DFT results

Al3Nb (space group I4/mmm), W on Al's site, the 2b Al site, D022 structure by r2SCAN + defect scattering theory (remark: not checked against measurements; only the initial slope, as a whole at.% may add far less; spin-orbit coupling would change it; it's magnetic in only some functionals) => Tr(Δρ0)/(3c) (c → 0) 232 μΩ cm per at.%, residual resistivity increase per at.% of defects along [100], dilute limit 298 μΩ cm per at.%, specific residual resistivity along the c axis (dilute limit) 101 μΩ cm per at.%
Mo3Al (space group Pm-3n), Ru_Mo by PBEsol + defect scattering theory (remark: not checked against measurements) => residual resistivity increase per at.% of defects, dilute limit 12.6 μΩ cm per at.%
Cu3Al (space group Pmmn), Al vacancy, with the a axis shorter than b by PBEsol + defect scattering theory (remark: not checked against measurements) => Tr(Δρ0)/(3c) (c → 0) 6.50 μΩ cm per at.%
Pt2Al3 (space group P-3m1), Al vacancy, the 2d Al site by PBEsol + defect scattering theory (remark: not checked against measurements) => Tr(Δρ0)/(3c) (c → 0) 12.7 μΩ cm per at.%